Simulation summary

Calculations on LaPtGe in No. 109 with DFT (r2SCAN) yield a mean Bader charge (La) of 1.66 e, a mean Bader charge (Pt) of -1.33 e and a mean Bader charge (Ge) of -0.33 e.
With r²SCAN+rVV10, we obtain for Nb3SBr3Cl4 in No. 156 a mean Bader charge (Nb) of 1.61 e, a mean Bader charge (S) of -0.86 e, a mean Bader charge (Br) of -0.47 e and a mean Bader charge (Cl) of -0.64 e.
Calculations on antifluorite Be2B in No. 225 with DFT (r2SCAN) yield a mean Bader charge (Be) of 1.60 e and a mean Bader charge (B) of -3.20 e.
Calculations on La3PtIn in No. 12 with DFT (r2SCAN) yield a mean Bader charge (La) of 1.18 e, a mean Bader charge (Pt) of -1.98 e and a mean Bader charge (In) of -1.56 e.
Calculations on Mn3GeBr8 in R-3m with r²SCAN+U+rVV10 yield a mean Bader charge (Mn) of 1.35 e, a mean Bader charge (Ge) of 1.00 e and a mean Bader charge (Br) of -0.63 e.
With DFT (r2SCAN), we obtain for ScHfCu2Al4 in Amm2 a mean Bader charge (Sc) of 1.48 e, a mean Bader charge (Hf) of 1.24 e, a mean Bader charge (Cu) of -2.49 e and a mean Bader charge (Al) of 0.57 e.
With DFT (r2SCAN), we obtain for LaMgAuP2 in No. 156 a mean Bader charge (La) of 1.69 e, a mean Bader charge (Mg) of 1.64 e, a mean Bader charge (Au) of -0.46 e and a mean Bader charge (P) of -1.44 e.
Calculations on Cu3V4S8 in No. 8 with DFT (r2SCAN) yield a mean Bader charge (Cu) of 0.57 e, a mean Bader charge (V) of 1.51 e and a mean Bader charge (S) of -0.97 e.
Calculations on BaSe in No. 160 with r²SCAN+rVV10 yield a mean Bader charge (Ba) of 1.43 e and a mean Bader charge (Se) of -1.43 e.
Calculations on SrNiAl3 in No. 62 with DFT (r2SCAN) yield a mean Bader charge (Sr) of 1.21 e, a mean Bader charge (Ni) of -3.11 e and a mean Bader charge (Al) of 0.63 e.
Calculations on MnPd4Sn in C2/m with DFT (r2SCAN) yield a mean Bader charge (Mn) of 0.92 e, a mean Bader charge (Pd) of -0.41 e and a mean Bader charge (Sn) of 0.71 e.
With DFT (r2SCAN), we obtain for La2NiAg in No. 123 a mean Bader charge (La) of 1.21 e, a mean Bader charge (Ni) of -1.34 e and a mean Bader charge (Ag) of -1.09 e.
With r²SCAN+rVV10, we obtain for GeSiSe3 in No. 162 a mean Bader charge (Ge) of 0.81 e, a mean Bader charge (Si) of 1.66 e and a mean Bader charge (Se) of -0.82 e.
Calculations on Mg2TiNbN4 in No. 10 with DFT (r2SCAN) yield a mean Bader charge (Mg) of 1.72 e, a mean Bader charge (Ti) of 1.99 e, a mean Bader charge (Nb) of 2.25 e and a mean Bader charge (N) of -1.92 e.
With DFT (r2SCAN), we obtain for Ca2La2PdPt2 in No. 12 a mean Bader charge (Ca) of 1.32 e, a mean Bader charge (La) of 1.42 e, a mean Bader charge (Pd) of -1.72 e and a mean Bader charge (Pt) of -1.88 e.
With DFT (r2SCAN), we obtain for V2Fe3Al3 in No. 71 a mean Bader charge (V) of 0.44 e, a mean Bader charge (Fe) of -1.51 e and a mean Bader charge (Al) of 1.22 e.
Calculations on Fr3Rb2AtO6 in No. 12 with DFT (r2SCAN) yield a mean Bader charge (Fr) of 0.84 e, a mean Bader charge (Rb) of 0.84 e, a mean Bader charge (At) of 3.21 e and a mean Bader charge (O) of -1.24 e.
With DFT (r2SCAN), we obtain for Li2SrSiSe4 in No. 121 a mean Bader charge (Li) of 0.89 e, a mean Bader charge (Sr) of 1.55 e, a mean Bader charge (Si) of 2.28 e and a mean Bader charge (Se) of -1.40 e.
With r²SCAN+rVV10, we obtain for ordered Na1.5Li0.5USe3 in No. 12 a mean Bader charge (Na) of 0.86 e, a mean Bader charge (Li) of 0.91 e, a mean Bader charge (U) of 1.96 e and a mean Bader charge (Se) of -1.24 e.
Calculations on BaPt2Al5 in Immm with DFT (r2SCAN) yield a mean Bader charge (Ba) of 1.21 e, a mean Bader charge (Pt) of -4.20 e and a mean Bader charge (Al) of 1.44 e.
Calculations on Pd5Al in No. 189 with DFT (r2SCAN) yield a mean Bader charge (Pd) of -0.35 e and a mean Bader charge (Al) of 1.76 e.
With DFT (r2SCAN), we obtain for LaScAu4 in No. 123 a mean Bader charge (La) of 1.57 e, a mean Bader charge (Sc) of 1.71 e and a mean Bader charge (Au) of -0.82 e.
Calculations on Sc3Pd4P4 in No. 71 with DFT (r2SCAN) yield a mean Bader charge (Sc) of 1.63 e, a mean Bader charge (Pd) of -0.38 e and a mean Bader charge (P) of -0.84 e.
With DFT (r2SCAN), we obtain for Bi3Ir3O11 in Pn-3 a mean Bader charge (Bi) of 2.02 e, a mean Bader charge (Ir) of 1.84 e and a mean Bader charge (O) of -1.05 e.
With r²SCAN+rVV10, we obtain for Sr6IrAu in No. 12 a mean Bader charge (Sr) of 0.86 e, a mean Bader charge (Ir) of -3.02 e and a mean Bader charge (Au) of -2.15 e.
With DFT (r2SCAN), we obtain for Sr2NiIr3Ga4 in No. 115 a mean Bader charge (Sr) of 1.40 e, a mean Bader charge (Ni) of -0.26 e, a mean Bader charge (Ir) of -1.35 e and a mean Bader charge (Ga) of 0.38 e.
With DFT (r2SCAN), we obtain for W2Cr3Ge in No. 166 a mean Bader charge (W) of 0.06 e, a mean Bader charge (Cr) of 0.23 e and a mean Bader charge (Ge) of -0.80 e.
Calculations on Y3MnNi8 in R3m with DFT (r2SCAN) yield a mean Bader charge (Y) of 1.52 e, a mean Bader charge (Mn) of 0.47 e and a mean Bader charge (Ni) of -0.63 e.
With DFT (r2SCAN), we obtain for Hf4SnC2P in No. 187 a mean Bader charge (Hf) of 1.77 e, a mean Bader charge (Sn) of -1.00 e, a mean Bader charge (C) of -2.24 e and a mean Bader charge (P) of -1.61 e.
With r²SCAN+rVV10, we obtain for BAsO3 in No. 14 a mean Bader charge (B) of 2.42 e, a mean Bader charge (As) of 1.91 e and a mean Bader charge (O) of -1.44 e.
With DFT (r2SCAN), we obtain for ordered SrMg0.5Zn1.5 in No. 69 a mean Bader charge (Sr) of 1.32 e, a mean Bader charge (Mg) of 0.71 e and a mean Bader charge (Zn) of -1.11 e.
With DFT (r2SCAN), we obtain for LaCu5Ga7 in No. 44 a mean Bader charge (La) of 1.36 e, a mean Bader charge (Cu) of -0.22 e and a mean Bader charge (Ga) of -0.04 e.